First-principles data

## K<sub>2</sub>TaAlO<sub>6</sub> in I4/mmm
r2SCAN+D3(BJ)-ATM+SOC results
electronic density of states near the Fermi level (within about 0.4 eV): 0.666 states/eV per atom

## Sc<sub>2</sub>VAsO<sub>8</sub> in I-4, -1% uniaxial strain along [001]
r2SCAN results
CBM effective mass: 3.52 m_0

## C<sub>6</sub>H<sub>14</sub>N<sub>2</sub>O<sub>10</sub> in P-1
optB86b-vdW results
CBM effective mass: 5.07 m_0

## ordered In<sub>0.5</sub>Al<sub>1.5</sub>NAs in Cmm2, on the lattice of InGa3N2As2
vdW-DF2 results
electronic density of states near the Fermi level (within about 0.2 eV): 0.150 states/eV per atom

## V2MoAl in P42/mmc
LDA results
remark: doubtful: it includes the strain energy of another functional's geometry
E<sub>f</sub>: -0.16 eV atom⁻¹

## SrPdNiBiSb in P4/nmm
r2SCAN results
reflectivity at 589 nm: 47.73 %
index of refraction n for 589 nm light: 1.445
extinction coefficient κ (λ = 589 nm): 2.254
index of refraction n for 193 nm light: 1.606
extinction coefficient κ (λ = 193 nm): 1.902

## NiAgCu<sub>3</sub> in Cm
MACE-MPA-0 (machine-learned potential) results
arithmetic mean of the Voigt and Reuss shear moduli: 38.03 GPa
Young's modulus (Voigt–Reuss–Hill average): 103.8 GPa
Voigt-Reuss-Hill Poisson ratio ν<sub>VRH</sub>: 0.364
polycrystalline longitudinal elastic wave velocity v<sub>l</sub>: 4.419 km s⁻¹
isotropic aggregate V<sub>S</sub>: 2.041 km s⁻¹
elastic Debye temperature θ<sub>D</sub>: 291.2 K

## Ba<sub>3</sub>Au<sub>2</sub>Zn<sub>2</sub>P<sub>4</sub> in P-3m1, -1% biaxial strain in the (0001) plane
r2SCAN results
remark: doubtful
energy relative to the unstrained structure: 2.126 meV atom⁻¹

## pyrite-type GeN2 in Pa-3, +0.5% biaxial strain in the (001) plane
PET-OMAD-S (machine-learned potential) results
energy relative to the unstrained structure: 0.710 meV atom⁻¹
mean biaxial stress (tension positive): 2.708 GPa

## MoMnIrGe in F-43m
PBEsol results
remark: doubtful
B<sub>0</sub>: 248 GPa

## Ti<sub>2</sub>S<sub>3</sub> in R-3c
r2SCAN-L results
electronic density of states near the Fermi level (within about 0.2 eV): 0.692 states/eV per atom

## α-PbO2-type SnO<sub>2</sub>
HSE06+BSE results
reflectivity at 589 nm: 12.76 %
index of refraction n for 589 nm light: 2.111
experiment: SnO2 (tetragonal, P42/mnm): refractive index = 1.997 (293 K)

## La2NiGaO6 in C2/m, spins ferromagnetic
GAM results
net magnetization: 0.10 Bohr magnetons per atom

## Fe<sub>3</sub>CoPd<sub>2</sub>Ni<sub>6</sub> in P4mm, +0.5% biaxial strain in the (110) plane
HSEsol results
electronic density of states near the Fermi level (within about 0.4 eV): 0.275 states/eV per atom
spin polarisation near the Fermi level: -23.64 %
largest local spin magnetic moment μ<sub>spin</sub>: 3.566 Bohr magnetons

## TaNb<sub>2</sub>W<sub>3</sub>Al<sub>2</sub> in C2
PBEsol results
atomic volume: 16.1 Å3/atom

## V2Ti3Si4 in P21/c, +1.5% biaxial strain in the (001) plane
r2SCAN results
electronic density of states near the Fermi level (within about 0.4 eV): 0.507 states/eV per atom
energy relative to the unstrained structure: 7.061 meV atom⁻¹
mean biaxial stress (tension positive): 5.193 GPa